Calculated properties

According to r2SCAN+rVV10, the reaction Si-Si + CH3OH → Si-OCH3 + H-Si of one molecule with one Si-Si bond in hydrogenated amorphous silicon, with 10% H (modelled as H12Si108) (at one 2.36 Å bond picked as typical, with the attacked Si bonded to 4 Si, and the leaving Si to 4 Si at angles of 88°, 102° and 111° to the bond, with the molecule beside it, before it reacts) (remark: a learned potential made the glass) has a distance d between the Si at the site of attack and the leaving Si of 2.37 angstrom, an internuclear distance r between the attacked silicon and the oxygen of the attacking molecule of 5.62 angstrom, an interatomic distance between the reacting molecule's O and the migrating H of 0.97 angstrom and a distance d(Si–H) between the leaving and transferred atoms of 6.23 angstrom.